{"formula": "Al₂InN₃", "sg": "Cmc2₁", "xc": "GGA-PBE", "Voigt–Reuss–Hill shear modulus [GPa]": 94.97, "Hill-averaged Young's modulus [GPa]": 239.8, "formation energy referenced to the P63mc phases of InN and AlN [meV per atom]": 11.57, "Poisson's ratio (Voigt–Reuss–Hill average)": 0.262, "Vickers hardness HV from an empirical formula [GPa]": 14.34, "polycrystalline longitudinal sound velocity [km s⁻¹]": 7.840}
{"formula": "matteuccite (NaH₃SO₅)", "xc": "r²SCAN", "Voigt–Reuss–Hill shear modulus [GPa]": 13.69, "Hill-averaged Young's modulus [GPa]": 35.40, "Poisson's ratio (Voigt–Reuss–Hill average)": 0.292, "polycrystalline longitudinal sound velocity [km s⁻¹]": 4.655, "shear sound speed (polycrystalline) [km s⁻¹]": 2.522, "Debye temperature from elastic constants [K]": 380.8}
{"formula": "SnSi₂CGe₂", "sg": "P3m1", "xc": "GGA-PBEsol", "Voigt–Reuss–Hill shear modulus [GPa]": 56.95, "Hill-averaged Young's modulus [GPa]": 141.1, "elastic stiffness c11 [GPa]": 171.9, "elastic stiffness c12 [GPa]": 52.71, "elastic stiffness c13 [GPa]": 39.89, "elastic stiffness c33 [GPa]": 202.9}
{"formula": "Ta2VC3", "sg": "Immm", "xc": "PET-MAD-S 1.6 (machine-learned potential)", "Voigt–Reuss–Hill shear modulus [GPa]": 159.3, "Hill-averaged Young's modulus [GPa]": 394.2}
{"formula": "CdHg₂Zn₂Te₅", "sg": "Cm", "xc": "Stillinger-Weber (force field)", "Voigt–Reuss–Hill shear modulus [GPa]": 17.77, "Hill-averaged Young's modulus [GPa]": 47.33, "Poisson's ratio (Voigt–Reuss–Hill average)": 0.332, "polycrystalline longitudinal sound velocity [km s⁻¹]": 3.230, "shear sound speed (polycrystalline) [km s⁻¹]": 1.622, "Debye temperature from elastic constants [K]": 171.4}
{"formula": "Nb₃Co₈Al", "sg": "C2/m", "xc": "MACE-MPA-0 (machine-learned potential)", "Voigt–Reuss–Hill shear modulus [GPa]": 81.85, "Hill-averaged Young's modulus [GPa]": 218.5, "highest Gamma-point phonon wavenumber of the calculated cell [cm-1]": 402.8, "Poisson's ratio (Voigt–Reuss–Hill average)": 0.335, "polycrystalline longitudinal sound velocity [km s⁻¹]": 6.175, "shear sound speed (polycrystalline) [km s⁻¹]": 3.078}
{"formula": "Hf₂GeSi₃N₈", "sg": "Pm", "xc": "PET-OMAD-S (machine-learned potential)", "Voigt–Reuss–Hill shear modulus [GPa]": 57.81, "Hill-averaged Young's modulus [GPa]": 157.4, "highest Gamma-point phonon wavenumber of the calculated cell [cm-1]": 1004, "Poisson's ratio (Voigt–Reuss–Hill average)": 0.362, "polycrystalline longitudinal sound velocity [km s⁻¹]": 6.715, "shear sound speed (polycrystalline) [km s⁻¹]": 3.126}
{"formula": "PtNiAg₂Al₆", "sg": "Cm", "xc": "SevenNet-0 (machine-learned potential)", "Voigt–Reuss–Hill shear modulus [GPa]": 23.41, "Hill-averaged Young's modulus [GPa]": 65.67}